r2SCAN+rVV10 gives a tetragonal Ca4As2O(001)/tetragonal InGaSb2(001) [zincblende (100)] stack a work of interfacial separation of 0.89 J/m², a minimum interfacial distance of 2.74 Å and an interface dipole of -1.34 eV.

r2SCAN+rVV10 gives Ama2 Sr2SnS4(010) on Pca21 HfO2(110) a work of interfacial separation of 1.14 J/m², a minimum interfacial distance of 2.26 Å and an interface dipole of -0.62 eV.